methylated amorphous SiO2 as a model for SiOCH, with 2.8 Si–CH3 nm⁻² and 1.4 OH nm⁻², reaction O-H* + AlHMe2 → O-AlHMe* + CH4 (AlHMe2 = hydridodimethylaluminium) at a full inhibitor layer of (dimethylamino)trimethylsilane (bound by SiMe3(NMe2) + H* → SiC3H9* + C2H7N; 0.7 per nm²), 1.45 nm² supercell by HSE06-D3(BJ)//r2SCAN+rVV10 (remark: not checked against measurements; one patch of a glass that a learned potential made; the slab may have a lower form) → TS energy relative to separated reactants 0.64 eV, activation energy Ea referenced to the adsorbed state 1.53 eV, change in transition-state energy on inhibition, inhibited minus uninhibited, most favourable site on each surface 1.26 eV, ΔE_rxn (separated reactants → adsorbed products) -1.56 eV, ΔE, separated reactants → separated products -1.17 eV
bare TiN(100) surface, reaction MoO2Cl2 → MoO2Cl* + Cl* at a full inhibitor layer of p-toluidine (bound by toluidine → C7H8N* + ½ H2; 5.6 per nm²), surface cell area 1.78 nm², p = 10 Pa by transition-state theory on rev-vdW-DF2//r2SCAN+rVV10 (remark: not checked against measurements; from a constrained structure, not a true saddle; the inhibitors move aside, over an unknown barrier; with estimated vibrations) → Arrhenius activation energy for reaction from the adsorbed state (400 °C) 4.27 eV, log k (base 10, k in s⁻¹) for the surface reaction from the adsorbed state at 400 °C -21.4, log10 of the reactive sticking coefficient at 400 °C -35.7
bare W(110), reaction C6H6N* + H2 → aniline + H* at a full inhibitor layer of aniline (bound by aniline → C6H6N* + ½ H2; 2.7 per nm²), 1.48 nm² cell, gas at 10 Pa by transition-state theory on r2SCAN+rVV10 (remark: this method missed its lab check on layers' densities and losses; the loss may only thin the layer) → log10(net TOF / s⁻¹) at 150 °C, without competing reactions -24.5, log10(net TOF / s⁻¹) at 250 °C, without competing reactions -16.0, log10(net TOF / s⁻¹) at 350 °C, without competing reactions -10.3, log10(net TOF / s⁻¹) at 450 °C, without competing reactions -6.9
amorphous HfO2 surface with an OH density of 6.7 nm⁻², reaction HfCl4 → HfCl3* + Cl* at a full inhibitor layer of FC6H4NH2 (bound by FC6H4NH2 + OH* → C6H5NF* + H2O; 3.3 per nm²), 1.19 nm² supercell by rev-vdW-DF2//r2SCAN+rVV10 (remark: not checked against measurements; one patch of a glass that a learned potential made) → ΔE_rxn (separated reactants → adsorbed products) -1.27 eV
bare Ru(0001), reaction HfCp(NMe2)3 → C11H22HfN3* + H* (by C-H scission; HfCp(NMe2)3 = (cyclopentadienyl)tris(dimethylamido)hafnium) at a full inhibitor layer of butyltrihydroxysilane (bound by Si(nBu)(OH)3 → SiC4H11O3* + ½ H2; 5.1 per nm²), less one molecule per cell,, 1.57 nm² cell, gas at 10 Pa by transition-state theory on optB88-vdW//r2SCAN+rVV10 (remark: not checked against measurements; a higher saddle may lie on the way; an unconfirmed saddle; the reference layer relaxed to a lower form; with estimated vibrations) → log k (base 10, k in s⁻¹) for the surface reaction from the adsorbed state at 250 °C -17.5
bare Cu(110) surface, reaction Ru(tmm)(CO)3 → Ru(CO)3* + tmm* (Ru(tmm)(CO)3 = tricarbonyl(trimethylenemethane)ruthenium) at a full inhibitor layer of aniline (bound by aniline → C6H6N* + ½ H2; 3.7 per nm²), surface cell area 1.08 nm², p = 10 Pa by transition-state theory on optB88-vdW//r2SCAN+rVV10 (remark: not checked against measurements; a surface atom is drawn up, over an unknown barrier; from a constrained structure, not a true saddle; the final products' energy is unknown; with estimated vibrations) → log10(net TOF / s⁻¹) at 150 °C, without competing reactions -41.2, log10(net TOF / s⁻¹) at 250 °C, without competing reactions -33.5, log10(net TOF / s⁻¹) at 350 °C, without competing reactions -28.3
Si(100)-(2×1), with one H on each dimer atom, carrying the product of Ru(chd)(CO)3 → Ru(chd)(CO)2* + CO, reaction RuH(chd)(CO)2* + H2 → RuH(chd)(CO)(H2)* + CO, 1.18 nm² supercell by r2SCAN+rVV10 (remark: not checked against measurements; other bonds change too) → ΔE_rxn (separated reactants → adsorbed products) 1.33 eV, ΔE, separated reactants → separated products 1.47 eV, desorption energy of the gaseous by-product 0.14 eV